Compound; Space group; Case; Theory; Computed band gap [eV]
Ba4Mg5Y (110) surface; #123; 5.8 Å film; HSE06; 0.0